First-principles data

DFT-r2SCAN run on Hf2FeIr (space group P4/mmm) finished: near-Fermi-level density of states (DOS, window half-width ≈ 0.4 eV) = 0.566 states/eV per atom, electron spin polarization in an energy window around E_F = 14.65 %, maximum local spin moment = 1.618 μB
DFT-r2SCAN run on CaIrGa4 (space group Pmma), Hg substituting for Ga (next to 2 Ca, 8 Ga and 2 Ir), 1 in 16 finished: near-Fermi-level density of states (DOS, window half-width ≈ 0.4 eV) = 0.283 states/eV per atom